First-principles data

According to DD-PBE0 on HSE06 geometries, a substitutional molybdenum dopant in diamond-cubic Ge (at the measured lattice, charge 0, spin 1, about Td symmetry, nucleus: Mo with 4 Ge at 2.48 to 2.49 Å, part of the defect and with the most spin) (remark: not checked against measurements) has a molybdenum-95 NQCC of 0.00 MHz. At the r2SCAN on HSE06 geometries level, molybdenum at the gallium position in α-GaN (charge +1, spin 1, about C3v symmetry, nucleus: Mo with 4 N at 1.97 to 2.02 Å, part of the defect and with the most spin) (remark: not checked against measurements) shows a molybdenum-95 NQCC of -0.65 MHz.